zinc blende gallium monophosphide by r²SCAN → average linear TEC at T = 1000 K 6.3 ppm/°C, average linear TEC at T = 1300 K 6.4 ppm/°C
Sr6GaN5 (P63/mcm) by r²SCAN → average linear TEC at T = 1000 K 13.4 ppm/°C
2H-zinc monosulfide by r²SCAN → average linear TEC at T = 1000 K 8.3 ppm/°C, average linear TEC at T = 1300 K 8.4 ppm/°C
PdIrMg₄Si₂ (P6̄m2, no. 187) by r²SCAN → average linear TEC at T = 1000 K 12.7 ppm/°C
cubic dititanium carbide by r²SCAN → average linear TEC at T = 1000 K 5.7 ppm/°C, average linear TEC at T = 1300 K 5.7 ppm/°C
ditantalum silicide (I4/mcm, no. 140) by r²SCAN → average linear TEC at T = 100 K 3.4 ppm/°C, average linear TEC at T = 200 K 4.9 ppm/°C, average linear TEC at T = 300 K 5.5 ppm/°C, average linear TEC at T = 400 K 5.8 ppm/°C, average linear TEC at T = 500 K 5.9 ppm/°C, average linear TEC at T = 700 K 6.1 ppm/°C
CuRbO (I4/mmm, no. 139) by r²SCAN → average linear TEC at T = 100 K 14.9 ppm/°C, average linear TEC at T = 200 K 18.3 ppm/°C, average linear TEC at T = 300 K 19.5 ppm/°C, average linear TEC at T = 400 K 20.0 ppm/°C, average linear TEC at T = 500 K 20.0 ppm/°C, average linear TEC at T = 700 K 21.0 ppm/°C
alpha-dimagnesium tricarbide by r²SCAN → average linear TEC at T = 100 K 1.8 ppm/°C, average linear TEC at T = 200 K 5.9 ppm/°C, average linear TEC at T = 300 K 8.0 ppm/°C, average linear TEC at T = 400 K 9.0 ppm/°C, average linear TEC at T = 500 K 9.6 ppm/°C, average linear TEC at T = 700 K 10.2 ppm/°C
Hf3ZrO8 (P1) by r²SCAN → average linear TEC at T = 200 K 5.4 ppm/°C, average linear TEC at T = 300 K 6.8 ppm/°C, average linear TEC at T = 400 K 7.5 ppm/°C, average linear TEC at T = 500 K 7.9 ppm/°C, average linear TEC at T = 700 K 8.2 ppm/°C, average linear TEC at T = 1000 K 8.4 ppm/°C
perovskite lanthanum lutetium oxide by r²SCAN → average linear TEC at T = 1000 K 8.7 ppm/°C, average linear TEC at T = 1300 K 8.8 ppm/°C
Ta2N (P-31m) by r²SCAN → average linear TEC at T = 1000 K 6.2 ppm/°C, average linear TEC at T = 1300 K 6.3 ppm/°C
HgCu₂O₄ (I4₁/a, no. 88) by r²SCAN → average linear TEC at T = 100 K 5.3 ppm/°C, average linear TEC at T = 200 K 7.9 ppm/°C, average linear TEC at T = 300 K 9.3 ppm/°C, average linear TEC at T = 400 K 10.0 ppm/°C, average linear TEC at T = 500 K 10.4 ppm/°C, average linear TEC at T = 700 K 10.8 ppm/°C
alpha-ZnP2O6 (C2/c) by r²SCAN → average linear TEC at T = 100 K 4.0 ppm/°C, average linear TEC at T = 200 K 6.3 ppm/°C, average linear TEC at T = 300 K 7.3 ppm/°C, average linear TEC at T = 400 K 8.0 ppm/°C, average linear TEC at T = 500 K 8.4 ppm/°C, average linear TEC at T = 700 K 8.8 ppm/°C; vs measured: ZnP2O6 (amorphous): linear thermal expansion coefficient 6.8 10⁻⁶/K (298 K)
iron trigallide (P4₂/mnm, no. 136) by r²SCAN → average linear TEC at T = 1000 K 9.6 ppm/°C, average linear TEC at T = 1300 K 9.6 ppm/°C
Ti4Cu2O (Fd-3m) by r²SCAN → average linear TEC at T = 100 K 4.0 ppm/°C, average linear TEC at T = 200 K 7.4 ppm/°C, average linear TEC at T = 300 K 8.7 ppm/°C, average linear TEC at T = 400 K 9.2 ppm/°C, average linear TEC at T = 500 K 9.5 ppm/°C, average linear TEC at T = 700 K 9.8 ppm/°C
hexagonal tantalum diboride by r²SCAN → average linear TEC at T = 100 K 3.7 ppm/°C, average linear TEC at T = 200 K 5.7 ppm/°C, average linear TEC at T = 300 K 7.1 ppm/°C, average linear TEC at T = 400 K 8.0 ppm/°C, average linear TEC at T = 500 K 8.5 ppm/°C, average linear TEC at T = 700 K 9.1 ppm/°C; vs measured: linear thermal expansion coefficient 8.2 10⁻⁶/K (300 to 1300 K)